First-principles data

## D022 VPt₃
DFT-LDA results
density of states within about 0.2 eV of the Fermi energy: 0.948 states/eV per atom
⟨vF⟩: 3.040 10⁵ m/s
spin polarisation of the electronic states near the Fermi level: 17.39 %
highest spin moment of any atom: 0.335 μB
lab value: VPt3 (phase not stated): ordered moment = 1 μB (for V, 1.7 K, atomically ordered)

## Ni₂Fe (P2/m)
PBEsol+DMFT results
max. long-lived d moment (PM state): 2.207 μB
largest instantaneous d-electron local moment: 2.565 μB

## silver aluminum ditelluride (I-42d)
PET-OMat-S (machine-learned potential) results
formation enthalpy: -0.4 eV atom⁻¹

## Si₁₃C (Imm2)
MEAM (force field) results
Debye temperature from elastic wave velocities: 650.3 K

## Bi₂S₂Se (R3m)
PET-OMAD-S+D3(BJ) (machine-learned potential) results
bulk modulus: 45 GPa

## C₄H₁₀NO₅Re (Pca2₁), at 1 GPa
HSE06+D3 results
computed band gap: 5.2 eV

## CrV₂CN₂ (Fmmm), +1% biaxial strain in the (001) plane
MACE-MPA-0 (machine-learned potential) results
E_strain: 3.314 meV atom⁻¹
mean in-plane stress σ∥ (positive = tensile): 6.027 GPa

## SrMg₂Ag₄ (I4/mmm), +3% uniaxial strain along [110]
r2SCAN+D3(BJ) results
remark: doubtful
density of states within about 0.2 eV of the Fermi energy: 0.333 states/eV per atom